Calculated properties

| compound | symmetry | method | closest Sb–O contact distance [angstrom] | closest La–O contact distance [angstrom] | closest Sr–O contact distance [angstrom] |
|---|---|---|---|---|---|
| LaSr2SbO6 | Fm-3m, No. 225 | r2SCAN | 1.97 | 2.31 | 3.03 |